According to DFT-PBEsol, NiAl3Ge3 (P-3m1) has a net spin moment of 0.00 μ_B/atom. According to DFT (r2SCAN), Ru₃Si (Pnma) has a calculated band gap of 0.00 eV. At the DFT (r2SCAN) level, MgFe2Ni3Sb3 (P63mc) shows a V/N of 17.6 Å3/atom. At the DFT (r2SCAN) level, Zr₂AuIn₂ (I4₁/amd) shows an E_form of -0.36 eV/atom. At the DFT (r2SCAN) level, MnFe₂Pt (P4/mmm) shows a spin-spiral stabilization energy relative to the most stable collinear configuration of 0.0 meV per magnetic atom, a turn angle per unit length of the magnetic spiral of 0 ° per nm, an angular deviation δθ from collinearity for the nearest twisted spin pair in the magnetic spiral of 0.00 deg and a portion of the energy cost of twisting the magnetic order offset by frustrated couplings of 25 %. According to r²SCAN+rVV10, SrSnTa₂O₈ (C2/c) (treated as non-magnetic) has an E_form of -2.96 eV/atom. At the DFT (r2SCAN) level, YAsS (Pnma) shows a V/N of 21.1 Å3/atom. According to DFT (r2SCAN), MnIrB (Pmc2₁) has a bulk modulus K of 226 GPa. According to DFT (r2SCAN), VWSn₂ (Cmmm) has a V/N of 20.6 Å3/atom. At the DFT (r2SCAN) level, Hf2TiN4 (Cmc21) shows an E_form of -1.78 eV/atom. At the a learned potential, on a structure that the potential relaxed and DFT didn't level, Cu3PdSbSe5 (Pc) shows a mean atomic volume of the structure optimised with a machine-learned potential and not with DFT of 19.39 Å3/atom, a MLFF formation energy E_form of the MLFF-optimised structure without DFT re-optimisation of -0.222 eV/atom and a MLIP energy above competing phases (MLIP-relaxed structure, no DFT relaxation) of 65 meV atom⁻¹. According to r²SCAN+U, InVO₃ (C2) (remark: the magnetic order is undecided) has a largest atomic magnetic moment of 1.57 Bohr magnetons, a μ0M of 0.40 T and an E(lowest non-FM order) − E(FM) of -1 meV per magnetic atom. At the r²SCAN+rVV10 level, Cr₂SnBi₄ (P1̄) shows a net spin moment of 0.01 μ_B/atom. At the DFT (r2SCAN) level, Li23PdTe12 (P-4m2) shows a bulk modulus K of 28 GPa. According to DFT (r2SCAN), TiMn₂C₂ (P3̄m1) has a calculated band gap of 0.00 eV. At the r²SCAN+rVV10 level, Y₂ZnNiSe₅ (P4̄m2) shows a net spin moment of 0.00 μ_B/atom. At the r²SCAN+U level, HfTi₃O₅ (C2/m) shows a V/N of 11.8 Å3/atom. At the r²SCAN+rVV10 level, MoMn₃AlAs₄ (P3m1) shows an E_form of -0.30 eV/atom. According to r²SCAN+U, NiInO₃ (Ibca) has a V/N of 11.3 Å3/atom. At the DFT (r2SCAN) level, Y₂MoO₅ (P1̄) shows an E_form of -3.24 eV/atom. According to DFT (r2SCAN), a (001)-oriented surface of Cr₂Mn₃H₅ (I4/mmm) has a workfunction of 4.05 eV. At the r²SCAN+rVV10 level, LaSc₂NbS₆ (R3̄m) shows a net spin moment of 0.00 μ_B/atom. At the r²SCAN+U level, BaNi₂HfO₆ (P1) shows an E_form of -2.31 eV/atom. At the DFT (r2SCAN) level, La₃Si₃Sb (Cmcm) (remark: the magnetic order is undecided) shows a largest atomic magnetic moment of 0.13 Bohr magnetons, a μ0M of 0.02 T and a magnitude of the spin polarisation of the Fermi-level density of states of 28 %.